crystal & case & method & remark & top zone-centre optical mode [cm⁻¹] \\
\hline
B2 LaMg & (110) in-plane biaxial strain of -0.5% & PET-OMAD-S (machine-learned potential) & without LO-TO splitting & 196 \\